Compound  System  Theory  Remark  Result
clean Cu(111)  reaction SiH3(NiPr2) → C6H16NSi* + H* (by C-H scission; SiH3(NiPr2) = (diisopropylamino)silane) at a full inhibitor layer of butanethiol (bound by BuSH → C4H9S* + ½ H2; 6.1 per nm²), less one molecule per cell,, simulation cell cross-section 1.48 nm²  optB88-vdW//r²SCAN+rVV10  not checked against measurements  ΔE‡ relative to the separated reactants 2.28 eV; activation barrier relative to the adsorbed state 3.03 eV; transition-state destabilization by the inhibitor (positive if raised), inhibited minus uninhibited surface at their respective best sites 1.85 eV
a-SiO2 with a surface OH coverage of 4.1 per nm²  reaction O-H* + HfCp(NMe2)3 → O-Hf(C5H5)(NMe2)2* + HNMe2 (HfCp(NMe2)3 = (cyclopentadienyl)tris(dimethylamido)hafnium) at a full inhibitor layer of bis(dimethylamino)dimethylsilane (bound by SiMe2(NMe2)2 + H* → SiC4H12N* + C2H7N; 2.1 per nm²), less one molecule per cell,, simulation cell cross-section 1.45 nm²  ωB97M-V//r²SCAN+rVV10  not checked against measurements; one patch of a glass that a learned potential made; the reference layer relaxed to a lower form; the slab has a lower form  ΔE‡ relative to the separated reactants -0.83 eV; activation barrier relative to the adsorbed state 0.15 eV; transition-state destabilization by the inhibitor (positive if raised), inhibited minus uninhibited surface at their respective best sites 0.88 eV; reaction energy from the separated reactants to the adsorbed products -2.19 eV; net reaction energy with reactants and products at infinite separation -1.58 eV
clean W(110)  reaction Ru(EtCp)2 → C14H17Ru* + H* (by C-H scission; Ru(EtCp)2 = bis(ethylcyclopentadienyl)ruthenium) at a full inhibitor layer of acetic acid (bound by AcOH → C2H3O2* + ½ H2; 7.4 per nm²), simulation cell cross-section 1.48 nm²  r²SCAN+rVV10  not checked against measurements; from a constrained structure, not a true saddle; the inhibitors move aside, over an unknown barrier  ΔE‡ relative to the separated reactants 3.13 eV; activation barrier relative to the adsorbed state 3.74 eV; transition-state destabilization by the inhibitor (positive if raised), inhibited minus uninhibited surface at their respective best sites 7.16 eV
a-SiCN:H (39 at.% H, Si36N22C28H54)  reaction Si-CH3 + HF → Si-F + CH4 of one molecule with one Si-CH3 bond, scissile bond of 1.85 Å chosen to give a low-energy product, attacked Si center bearing 2 N and 2 C, departing C bearing 3 H and 1 Si, angled 108°, 110° and 114° from that bond  rev-vdW-DF2 on r²SCAN+rVV10 geometries  barely checked against measurements; the glass is a bond-switching model; probably about 0.2 eV too low, to judge by coupled cluster on molecules; the highest of 2 saddles  energy of the activated complex relative to the free gas and the bare glass 1.69 eV; barrier height from the molecule's lowest-energy configuration adjacent to the bond 1.72 eV
amorphous Al2O3 with 7.2 OH per nm²  reaction O-H* + WF6 → O-WF5* + HF at a full inhibitor layer of aniline (bound by aniline + OH* → C6H6N* + H2O; 4.5 per nm²), 1.11 nm² cell  optB88-vdW//r²SCAN+rVV10  not checked against measurements; a higher saddle may lie on the way; an unconfirmed saddle; one patch of a glass that a learned potential made; the slab has a lower form  ΔE‡ relative to the separated reactants 2.16 eV; activation barrier relative to the adsorbed state 2.57 eV; transition-state destabilization by the inhibitor (positive if raised), inhibited minus uninhibited surface at their respective best sites 2.79 eV
a-HfO2 with a surface OH coverage of 6.7 per nm²  reaction O-[C3H9Si]* + HfCp2Cl2 → O-Hf(C5H5)2Cl* + [C3H9Si]Cl (HfCp2Cl2 = dichlorobis(cyclopentadienyl)hafnium) at a full inhibitor layer of (dimethylamino)trimethylsilane (bound by SiMe3(NMe2) + H* → SiC3H9* + C2H7N; 2.5 per nm²), simulation cell cross-section 1.19 nm²  ωB97M-V//r²SCAN+rVV10  not checked against measurements; a higher saddle may lie on the way; an unconfirmed saddle; one patch of a glass that a learned potential made  ΔE‡ relative to the separated reactants 2.43 eV; activation barrier relative to the adsorbed state 3.38 eV
clean Ru(0001)  reaction HfCp(NMe2)3 → C11H22HfN3* + H* (by C-H scission; HfCp(NMe2)3 = (cyclopentadienyl)tris(dimethylamido)hafnium) at a full inhibitor layer of aniline (bound by aniline → C6H6N* + ½ H2; 1.9 per nm²), less one molecule per cell,, simulation cell cross-section 1.57 nm²  rev-vdW-DF2//r²SCAN+rVV10  not checked against measurements  ΔE‡ relative to the separated reactants -1.37 eV; activation barrier relative to the adsorbed state 0.46 eV; transition-state destabilization by the inhibitor (positive if raised), inhibited minus uninhibited surface at their respective best sites 0.96 eV; reaction energy from the separated reactants to the adsorbed products -2.42 eV
pristine (100) surface of TiN  reaction MoO2Cl2 → MoO2Cl* + Cl* at a full inhibitor layer of pivalic acid (bound by tBuCOOH → C5H9O2* + ½ H2; 3.9 per nm²), simulation cell cross-section 1.78 nm²  rev-vdW-DF2//r²SCAN+rVV10  not checked against measurements; its electronic state is in doubt; the reference layer relaxed to a lower form  ΔE‡ relative to the separated reactants 1.59 eV; transition-state destabilization by the inhibitor (positive if raised), inhibited minus uninhibited surface at their respective best sites 4.84 eV
amorphous Si3N4 surface with 4.3 NH2 nm⁻² and 4.3 NH nm⁻²  reaction N-H* + SiH(NMe2)3 → N-Si(NMe2)3* + H2 (SiH(NMe2)3 = tris(dimethylamino)silane), simulation cell cross-section 1.16 nm²  rev-vdW-DF2//r²SCAN+rVV10  r2SCAN+rVV10 missed its lab check on barriers; its edge-sharing tetrahedra may be unusually reactive; one patch of a glass that a learned potential made; the slab has a lower form  ΔE‡ relative to the separated reactants 1.14 eV